First-principles data

[TASK] oxygen vacancy near the a-ZrO2/a-Al2O3 interface, at a depth of 0.5 Å in amorphous Al2O3 from interface 2, with 2 Al and 1 Zr nearest neighbors (remark: one site in one model; shallow levels aren't counted; a nearby site is lower; a lower state of another sort isn't counted; a lower structure may be missing): equilibrium charge state for E_F = E_VBM of a-ZrO2 = 2 e, stable defect charge for the Fermi level at the bottom of the conduction band of amorphous ZrO2 = 0.00 e